formula, space group, system, method, remark, result
scheelite-type scandium vanadate, I41/a, "(001) slab, 10.6 Å slab", r2SCAN+D3(BJ)-ATM, -, ionization potential 8.1 eV
Rb2K2HgP2, R-3m, "Al_{Hg} center, on 1 of 4 sublattice sites", BEEF-vdW, "doubtful: the moment doesn't fit the electron count, so bands are partly filled on this k-mesh", calculated widest gap near the Fermi level 0.514 eV; calculated gap between filled and empty levels 0.000 eV